Simulation summary

LAK on r2SCAN geometries run on amorphous In-Ga-O with In:Ga = 1:5, O vacancy (charge +1; the missing O was bonded to 1 In and 2 Ga; nearest metals Ga at 1.6 Å, Ga at 1.7 Å, In at 2.6 Å, Ga at 3.3 Å and In at 3.7 Å) (remark: not checked against measurements; a learned potential made the glass; this form is never the stable one in HSE06) finished: standard deviation of the whole ESR pattern from In, Ga and H hyperfine splittings = 80.7 mT, standard deviation of the whole ESR pattern from In, Ga and H hyperfine splittings (without the nucleus that adds most) = 29.1 mT, participation ratio of the spin (as a share of a cell of about 180 atoms) = 0.038
a collision-limit estimate on ωB97M(2)//PBE0-D3(BJ) run on the gas-phase reaction RuBr2 → RuBr + Br (remark: not checked against measurements; spin-orbit coupling is treated only roughly) finished: log10 of an upper bound on the high-pressure rate constant in s⁻¹ (200 °C) = -20.9, log10 of an upper bound on the high-pressure rate constant in s⁻¹ (300 °C) = -14.3, log10 of an upper bound on the high-pressure rate constant in s⁻¹ (400 °C) = -9.8
HSE06 on r2SCAN+rVV10 geometries run on Ti-doped polar orthorhombic ZrO₂ (Pca2₁) with Ti on 6.25% of cation sites, uniform cation-plane-crossing switching path through Pbcm (oxygen crosses), (001) film, ε_biax = +1%, one quasirandom Zr₃₀Ti₂O₆₄ cell finished: calculated band gap (at the transition state) = 4.7 eV
harmonic transition-state theory on optB88-vdW//rev-vdW-DF2 run on the reaction Ti(CH3)Cp2* → Ti(CH3)(Cp)* + (Cp)* on Al-terminated Al3Ti(110) (remark: the same calculation in rev-vdW-DF2 missed its lab check on barriers; DFT didn't follow the whole path) finished: log10 of the forward rate constant in s⁻¹ (200 °C) = 1.1, log10 of the forward rate constant in s⁻¹ (300 °C) = 3.4, log10 of the forward rate constant in s⁻¹ (400 °C) = 5.0, log10 of the backward rate constant in s⁻¹ (300 °C, per site at unit coverages) = 1.0
B2GP-PLYP-D3(BJ)//ωB97X-D3(BJ) run on gas-phase dissociative ionization e⁻ + Ta(NtBu)F3 → Ta(NtBu)F2 + F⁺ + 2 e⁻ (remark: not checked against measurements) finished: thermochemical threshold energy at 0 K = 23.87 eV
HSE06 run on beta-silicon nitride, Si-site Au, charge +1, spin 1, about C1 symmetry, nucleus: N with 2 Si at 1.76 to 1.77 Å and 1 Au at 1.94 Å, with the most spin (remark: the sign means little, as η is near 1) finished: quadrupole coupling eQVzz/h of ¹⁴N = -1.90 MHz, field-gradient asymmetry η = 0.93
r²SCAN run on Cl at the coincidence interface of Ru(0001) with β-Si₃N₄(0001), substituting for Ru on the interface plane, one solute atom per 1.58 nm², matched at 25:3 surface cells, rotated by 30°, Si3N4 strained by 2.6% and 2.6% (remark: not checked against measurements; an idealized interface, with no sites tried inside the Si3N4; the solute relaxes over 1 Å off that site) finished: segregation energy from a substitutional site in bulk Ru (negative if bound) = -2.94 eV
rev-vdW-DF2 run on surface reaction Al(C₂H₅)₃I_ads → Al(C₂H₅)₂I_ads + C₂H₅_ads on Al₃Ta(110), Al termination (remark: this method puts whole depositions too far uphill) finished: reaction energy (each species adsorbed separately) = -0.63 eV
LAK on r2SCAN geometries run on amorphous 2:1:2 indium-gallium-zinc oxide, Ga atom (bonded to 4 O; 2.83 Å from the defect) at an O vacancy (charge +2; the missing O was bonded to 2 Ga and 1 Zn; nearest metals Zn at 2.1 Å, Ga at 2.3 Å, Ga at 2.8 Å, Zn at 3.1 Å and In at 3.1 Å) (remark: such values missed their lab check; a learned potential made the glass) finished: quadrupole coupling C_Q of ⁷¹Ga = 28.3 MHz
LDA run on Ti-substituted HfO₂ (monoclinic, P21/c) with a Ti cation fraction of 6.25%, lattice-matched to the polar phase's (001) plane under -3% biaxial strain, own minimum-energy orientation, cation disorder from a single Hf₃₀Ti₂O₆₄ SQS (remark: not checked against measurements) finished: energy relative to the polar Pca21 film = -47.4 meV per formula unit
rev-vdW-DF2 run on CH3OH adsorbed on Ir(211) precovered with 1.6 hfac per nm², 1.82 nm² cell, hfac: hexafluoroacetylacetonate finished: net Bader charge on the adsorbate = 0.15 e, work function change on adsorption = -0.47 eV, highest harmonic wavenumber of the adsorbate = 3622 cm-1
r²SCAN run on tetragonal P42/nmc phase of ZrO₂ with La (6.25% of cation sites) and Ga (6.25% of cation sites), charge-balanced by vacancies on 3.12% of the O sublattice, cell and ions relaxed to zero stress, single Zr₂₈La₂Ga₂O₆₂ SQS cell (remark: not checked against measurements; the tetragonal cell is distorted, and is tetragonal only on average) finished: mean optical permittivity = 4.92